DFT results

| Compound | Symmetry | Theory | Result |
|---|---|---|---|
| BaMoO3 | P21/m | r2SCAN+U | spin polarisation of the current along its most favourable direction 0.0 %; max. AM spin splitting 0.00 eV; mean altermagnetic band splitting 0.000 eV; energy by which the lowest altermagnetic ordering is favored over its best non-AM competitor -23.1 meV per magnetic atom |
| VOBr2 | Imm2 | r2SCAN+U+rVV10 | spin polarisation of the current along its most favourable direction 0.0 %; max. AM spin splitting 0.00 eV; mean altermagnetic band splitting 0.000 eV |
| SrGaOsO5 | C2/c | DFT-r2SCAN | spin polarisation of the current along its most favourable direction 0.0 %; max. AM spin splitting 0.00 eV; mean altermagnetic band splitting 0.000 eV; energy by which the lowest altermagnetic ordering is favored over its best non-AM competitor -19.5 meV per magnetic atom |
| Rb2BeCo2O4 | P42/nnm | DFT-r2SCAN | spin polarisation of the current along its most favourable direction 0.0 %; max. AM spin splitting 0.00 eV; mean altermagnetic band splitting 0.000 eV; energy by which the lowest altermagnetic ordering is favored over its best non-AM competitor -0.2 meV per magnetic atom |